First-principles data

formula, symmetry, theory, result
TaHfSi, "Fmmm, orthorhombic", r²SCAN, magnetization M 0.00 Bohr magnetons per atom
TaSi2N4, "R3m, rhombohedral", r²SCAN, enthalpy of formation -1.18 eV/atom